When B3AlP3As (space group Amm2) (at 4.5 GPa) is calculated with HSE12, the theoretical band gap is 0.66 eV.

When rhombohedral AlGaB3N5 (space group R3m, no. 160) (ε_biax = +0.75% in the (0001) plane) is calculated with hybrid DFT (HSE06), the theoretical band gap is 3.80 eV.